Computed values

B8 AlP, under biaxial strain of -0.75% in the (11-20) plane by DFT-LDA -> density of states N(E) averaged over approximately EF ± 0.2 eV 0.159 states/eV per atom, mean carrier speed at the Fermi energy 6.424 10⁵ m/s
FeMnMoZn (F-43m, #216), using the MoMnFeAl cell parameters by DFT (PBEsol) -> density of states N(E) averaged over approximately EF ± 0.2 eV 0.943 states/eV per atom, mean carrier speed at the Fermi energy 1.832 10⁵ m/s, spin polarization P close to the Fermi level -77.91 %, G_VRH 94.74 GPa, isotropic Young's modulus in the Voigt–Reuss–Hill (VRH) scheme 251.3 GPa, C11 318.4 GPa